DFT results

With r2SCAN, we obtain for Ba₂CePtO₆ [Fm-3m, cubic] a mean Bader basin volume (Ba) of 22.8 Å³, a mean Bader basin volume (Ce) of 14.7 Å³, a mean Bader basin volume (Pt) of 12.1 Å³ and a mean Bader basin volume (O) of 12.9 Å³. Calculations on W₂MoMn₃B₄ [Amm2, orthorhombic] with r2SCAN yield a mean Bader basin volume (W) of 13.1 Å³, a mean Bader basin volume (Mo) of 12.5 Å³, a mean Bader basin volume (Mn) of 9.7 Å³ and a mean Bader basin volume (B) of 8.7 Å³. Calculations on Ba₂MnTaO₆ [C2/c, monoclinic] with r2SCAN+U yield an elastic constant (C11) of 294 GPa, an elastic constant (C12) of 94.0 GPa, an elastic constant (C13) of 84.0 GPa, an elastic constant (C22) of 250 GPa, an elastic constant (C23) of 73.9 GPa and an elastic constant (C33) of 293 GPa. Calculations on InCrSbF₆ [P1, triclinic] with r2SCAN+U+rVV10 yield a magnetisation of 0.32 T. Calculations on Sc₂GeTe₄ [C2/m, monoclinic] with r2SCAN+rVV10 yield a quadrupole coupling size (Ge) of 2.47 MHz and a highest NQR line (Ge) of 0.410 MHz. With r2SCAN, we obtain for BaY₂CuO₅ [Pnma, orthorhombic] a distance to the next valence band of its spin of 0.00 eV. Calculations on Ba₂Cu₃RhF₁₂ [R-3m, rhombohedral] with r2SCAN+U yield a magnetisation of 0.089 T and a spin polarisation at Fermi level of -100 %. Calculations on C22H8F8I4 [P-1] with r2SCAN+rVV10 yield a computed least direct gap of 3.18 eV and a computed band gap with spin-orbit coupling of 3.07 eV. Calculations on KTlFe₂Cl₈ [C2/m, monoclinic] with r2SCAN+U+rVV10 shifted to the HSE06 gap yield a refractive index at long wavelengths of 1.79, an electronic permittivity of 3.21, a refractive index at 589 nm of 1.86, a birefringence at long wavelengths of 0.065, a birefringence at 589 nm of 0.077 and a Abbe number of 14. With r2SCAN, we obtain for Y₂Cu₂Sb [P4/mbm, tetragonal] a mean interband ε2 from 800 to 2500 nm of 31. With r2SCAN, we obtain for PdPtZn [Cmmm, orthorhombic] a permittivity at 633 nm (ε1) of -7.0 and a permittivity at 633 nm (ε2) of 16. Calculations on Hf₄PdN₂ [Cmcm, orthorhombic] with r2SCAN yield a mean Bader basin volume (Hf) of 14.0 Å³, a mean Bader basin volume (Pd) of 24.6 Å³ and a mean Bader basin volume (N) of 12.6 Å³. Calculations on Mg2MnNb2O8 [C2/c] with r2SCAN+U yield a net magnetic moment of 0.00 μB per atom. With r2SCAN, we obtain for TiMnSb [Pnma, orthorhombic] a plasma frequency of 1.45 eV, a rms Fermi velocity of 2.35 ×10⁵ m/s, a resistivity times mean free path of 58.6 ×10⁻¹⁶ Ω m², a lowest plasma frequency of 1.18 eV, a highest plasma frequency of 1.59 eV and a resistivity times mean free path along best axis of 50.2 ×10⁻¹⁶ Ω m². With r2SCAN+U+rVV10, we obtain for CuNiI₄ [C2, monoclinic] an electron density of states mass of 5.4 m_e, an effective density of conduction states at 300 K of 3.1e+20 per cm³, a distance to the next conduction band of its spin of 0.92 eV, a hole mass of 1.9 m_e, a hole density of states mass of 2.4 m_e and an effective density of valence states at 300 K of 9.2e+19 per cm³. Calculations on the 119Sn Mössbauer spectrum of Y2RuSnC [P4/mmm] with r2SCAN yield an isomer shift against CaSnO3 or SnO2 (Sn) of 2.02 mm/s, a quadrupole splitting (Sn) of 1.25 mm/s, a field gradient Vzz (Sn) of -15.1 ×10²¹ V/m² and a field gradient's asymmetry (Sn) of 0.00. With r2SCAN, we obtain for GaAlO₃ [Pna2₁, orthorhombic] a mean Bader charge (Ga) of 1.98 e, a mean Bader charge (Al) of 2.59 e and a mean Bader charge (O) of -1.52 e. Calculations on Na₂BSO₄F₃ [P-1, triclinic] with r2SCAN yield an electron density of states mass of 0.58 m_e, an effective density of conduction states at 300 K of 1.1e+19 per cm³, a distance to the next conduction band of 2.29 eV, a hole density of states mass of 27 m_e, an effective density of valence states at 300 K of 3.5e+21 per cm³ and a distance to the next valence band of 0.00 eV. Calculations on LiCu(SO₄)(OH) [P2₁/m, monoclinic] with r2SCAN+U yield an energy above hull of 9 meV/atom and a density of 3.05 g/cm³. Calculations on Bi₆US₁₂ [R-3, rhombohedral] with r2SCAN+rVV10 yield an electrons per atom (filled shells, Bi 6s) of 2.0, a band centre from the valence band top (filled shells, Bi 6s) of -9.79 eV, an electrons per atom (filled shells, Bi 6p) of 2.1, an electrons per atom (filled shells, U 6d) of 2.9, an electrons per atom (filled shells, U 5f) of 2.8 and a band centre from the valence band top (filled shells, U 5f) of -1.05 eV. Calculations on Y2CoNiC [P4/mmm] with r2SCAN yield a unscreened plasma energy of free electrons of 3.45 eV, a least unscreened plasma energy over polarisations of 3.39 eV, a lowest plasmon of 14.33 eV, a sunlight absorbed by an opaque piece of 47 %, a daylight through a 10 nm film of 30 % and a width of hyperbolic range of 0.00 eV. Calculations on Bi₆MgO₄(AsO₄)₄ [P-1, triclinic] with r2SCAN yield an electrons per atom (filled shells, Bi 6s) of 1.8, a band centre from the valence band top (filled shells, Bi 6s) of -7.79 eV, an electrons per atom (filled shells, Bi 6p) of 1.3, a band centre from the valence band top (filled shells, Bi 6p) of -3.42 eV, an electrons per atom (filled shells, As 4s) of 0.5 and a band centre from the valence band top (filled shells, As 4s) of -8.40 eV. With r2SCAN+U shifted to the HSE06 gap, we obtain for TiNbF₆ [I4/mmm, tetragonal] a refractive index at 589 nm (across c) of 3.23 and a refractive index at 589 nm (along c) of 4.39. With r2SCAN, we obtain for Sc6SbSe3 [P21/m] a states at Fermi level with spin-orbit coupling of 0.61 per eV per atom.